Q: What does r2SCAN0 give for Ba3SrO4 in Pm-3m, cubic?
A: The computed bandgap energy is 4.39 eV.

Task: estimate the DD-RSH-CAM result for pyrochlore Pr2Zr2O7 (remark: 4f levels left out).
Answer: computed bandgap energy 6.42 eV